gaseous SnMe3(NiPr2), name: (diisopropylamido)trimethyltin / ωB97X-D3(BJ) / center-to-ligand Sn-C separation 2.139 Å / Sn–N separation 2.027 Å / minimum bond angle θ(C–Sn–C) 109 degrees / max. bond angle C-Sn-C 110 degrees / narrowest C–Sn–N angle 105 degrees / maximum C–Sn–N valence angle 112 degrees